Simulation summary

A surface Ru atom (bonded to O and 9 Ru, and to C and F of the adsorbate; 1.0 Å below the adsorbate-free surface's top heavy atom) beside reacted CF2 (split into CF (on Ru) and F (on Ru)) on Ru(0001) slab with an ordered (2×2) overlayer of O adatoms in threefold hcp positions (¼ monolayer) (coverage 0.99 × 10¹⁴ cm⁻²) was studied in r²SCAN ΔSCF on r²SCAN+rVV10 geometries (remark: its lab check passed, but had no case like this; other products may be lower), where its core-level Ru 3d5/2 binding energy (from the Fermi level, calibrated to one measured line) equals 280.32 eV, its core-level Ru 3d5/2 binding-energy shift (relative to the substrate's own line) equals 0.32 eV, its initial-state part of the Ru 3d5/2 shift (relative to the substrate's own line) equals 0.38 eV and its final-state (screening) part of the Ru 3d5/2 shift (relative to the substrate's own line) equals -0.06 eV.